Calculated properties

CoPt₂Ni₄ (C2/m) was studied in HSE06 (remark: doubtful: it includes the strain energy of another functional's geometry), where its heat of formation equals -0.25 eV atom⁻¹.